DFT-PBEsol predicts that Fe₂Ni₂Al (R3̄m, no. 166) has an elastic constant C13 of 89.70 GPa, an elastic constant C33 of 351.7 GPa, an elastic constant C44 of 61.89 GPa, a largest spin moment on one atom of 2.397 μB, a Poisson's ratio (Hill average) of 0.356 and a longitudinal speed of sound in a polycrystal of 5.942 km/s.
DFT (LDA) predicts that PtTe (R3̄m, no. 166) ((0001) biaxial strain, ε = -1.6%) has a density of states within about 0.2 eV of the Fermi level of 0.462 states/eV per atom and a mean Fermi velocity of 7.961 10⁵ m/s.
BEEF-vdW gives CsRbO2Cl (Cm) (remark: doubtful: the average over energy may be far from the value at the Fermi level itself, and can even change the other way) a density of states within about 0.4 eV of the Fermi level of 1.093 states/eV per atom.
DFT-PBEsol gives SrV2O6 (C2/m) (+0.8% biaxial strain in the (010) plane) a lowest optical phonon at the zone centre (negative if imaginary) of 87.38 cm⁻¹, a mean electronic relative permittivity of 4.984 and a long-wavelength refractive index (mean over directions) of 2.232.
DFT (LDA) gives CaIn₂Se₄ (I422, no. 97) a calculated band gap of 1.32 eV.
HISS gives RbSrRhF6 (P312) (remark: doubtful) a hole mass (harmonic mean over directions) of 8.752 m_e.
DD-RSH-CAM predicts that MgCd₅S₆ (Cm, no. 8) ((010) biaxial strain, ε = -2.4%) has a calculated smallest direct gap of 3.008 eV.
PET-MAD-S 1.6 (machine-learned potential) predicts that TaNb3Ni2 (Amm2) (-0.8% biaxial strain in the (100) plane) has a lowest optical phonon at the zone centre (negative if imaginary) of 100.2 cm⁻¹.
HISS+SOC predicts that ScYInGa (P4mm, no. 99) has a calculated band gap of 0.00 eV.
DFT-HSE06 predicts that CoPd₇ (Fm3̄m, no. 225) (remark: without LO-TO splitting) has a top optical phonon of 236 cm⁻¹.
HSE12s predicts that Cd₅Ag (P4/mmm, no. 123) has a density of states within about 0.2 eV of the Fermi level of 0.323 states/eV per atom.
MS1 predicts that NaGaSiO₄ (I4̄, no. 82) (remark: doubtful) has a hole mass (harmonic mean over directions) of 3.125 m_e.